Calculated properties

Nb3Au (Pm-3n, #223), (110) biaxial strain, ε = -0.5% by DFT-PBEsol -> near-Fermi-level density of states (DOS, window half-width ≈ 0.2 eV) 1.377 states/eV per atom, strain-induced change in total energy 0.708 meV atom⁻¹, average of the two in-plane principal stresses (tension taken as positive) -1.454 GPa
Ru2Al3 (I4/mmm) by HISS -> near-Fermi-level density of states (DOS, window half-width ≈ 0.2 eV) 0.181 states/eV per atom
Pt3Cd (Pm-3m, #221), (001) biaxial strain, ε = -0.8% by DFT-PBEsol -> near-Fermi-level density of states (DOS, window half-width ≈ 0.2 eV) 0.892 states/eV per atom, Fermi velocity averaged over the Fermi surface 4.421 10⁵ m/s, strain-induced change in total energy 1.257 meV atom⁻¹, average of the two in-plane principal stresses (tension taken as positive) -1.674 GPa
TiMo (Imma, #74) by DFT-PBEsol -> near-Fermi-level density of states (DOS, window half-width ≈ 0.2 eV) 1.226 states/eV per atom, Fermi velocity averaged over the Fermi surface 3.322 10⁵ m/s, ħω_p (directional average) 5.437 eV, direction-averaged ρλ 6.911 10⁻¹⁶ Ω m²
WRu2Co (P4/mmm, #123) by DFT-HSE06 -> near-Fermi-level density of states (DOS, window half-width ≈ 0.2 eV) 0.490 states/eV per atom, Fermi velocity averaged over the Fermi surface 5.616 10⁵ m/s
Ni3InSn2 (P6/mmm, #191) by rSCAN (remark: doubtful) -> near-Fermi-level density of states (DOS, window half-width ≈ 0.2 eV) 0.347 states/eV per atom
SrTi2C2 (I4/mmm, #139), in the SrMn2C2 lattice by HISS -> near-Fermi-level density of states (DOS, window half-width ≈ 0.2 eV) 0.280 states/eV per atom
Sn9Si (R3m), +3% biaxial strain in the (0001) plane by MGGAC -> near-Fermi-level density of states (DOS, window half-width ≈ 0.2 eV) 0.051 states/eV per atom